Calculated properties

compound & symmetry & case & functional & remark & result \\
\hline
LaFeSi2(001) surface & Cmcm & 4.0 Å film & HSE12s & doubtful: it includes the strain energy of another functional's geometry & surface energy per unit area 0.59 J/m² \\
Mg4ScRh5(110) surface & P4/mmm & 6.6 Å film & DFT-r2SCAN & - & average nearest-neighbor distance 2.645 angstrom; slab thickness d between the centres of the outermost atoms 4.583 angstrom; shortest interatomic distance 2.587 angstrom \\
CuGeP2(110) surface & I-42d & 5.6 Å film & DFT-HSE06 & doubtful: it includes the strain energy of another functional's geometry & surface energy per unit area 0.88 J/m² \\
Cd2HgSSe2(11-20) surface & P3m1 & 10.6 Å film & DFT-HSE06 & - & conduction band minimum below the vacuum level 4.36 eV \\
MgZrAu6 & C2/m & Hf_{Zr} defect, 1 in 4 & DFT-r2SCAN & - & lattice constant a 9.138 angstrom; unit-cell edge length b 4.197 angstrom; lattice constant c 8.332 angstrom; ⟨d⟩ from the doped site to its 12 NNs 2.922 angstrom; relative variation of the volume per atom -0.210 % \\
Ti7Co6(10-11) surface & R-3m & 8.3 Å film & DFT-HSE06 & - & N(E) within ~0.2 eV of E_F 0.738 states/eV per atom \\
Au2SnSb2 & R-3m & neutral V_{Sn} defect, 35-atom cell & DFT-r2SCAN & - & N(E) within ~0.4 eV of E_F 0.440 states/eV per atom \\
TiAgF6 & P-1 & - & DFT-HSE06 & - & theoretical occupied-unoccupied gap 2.539 eV; maximum local spin moment 0.702 μ_B \\
Al2GaP2As(010) surface & Imm2 & 7.8 Å film & DFT-PBEsol & - & surface energy per unit area 0.88 J/m² \\
ordered Hf0.25Zr0.75Bi & Pmmn & neutral Hf_{Zr} defect (next to 6 Bi, 2 Hf and 2 Zr), 32-atom cell & DFT-r2SCAN & - & mean outward NN displacement Δr around the defect -0.007 angstrom; max. displacement of host atoms 0.014 angstrom \\
WMo2Te6 & P-6m2 & neutral V_{Te} defect (site 2 of 3), 36-atom cell & DFT-HSE06 & - & theoretical largest eigenvalue gap in the neighborhood of the Fermi level 0.524 eV; theoretical occupied-unoccupied gap 0.524 eV \\
cinnabar-type HgSe & P3_221 & C_{Se} defect, 1 in 12 & r²SCAN+D3(BJ)-ATM & doubtful: it includes the strain energy of another functional's geometry & substitution energy E_sub 5.66 eV \\
V2AlC MAX phase & P63/mmc & Cr substituting for V, 1 in 16 & DFT-PBEsol & - & substitution energy E_sub 0.69 eV \\
AgSn2As3 & Cc & S substituting for As (site 1 of 3), 1 in 18 & DFT-r2SCAN & - & lattice constant a 7.368 angstrom; unit-cell edge length b 12.90 angstrom; lattice constant c 7.421 angstrom; ⟨d⟩ from the doped site to its 4 NNs 2.654 angstrom; relative variation of the volume per atom 0.133 % \\
Mg2SiGePAs3 & P1 & - & B1WC & - & theoretical band gap E_g 2.04 eV \\
Ba3Sn2O7 & Cmmm & - & r²SCAN0 & - & theoretical largest eigenvalue gap in the neighborhood of the Fermi level 4.866 eV; theoretical occupied-unoccupied gap 4.866 eV \\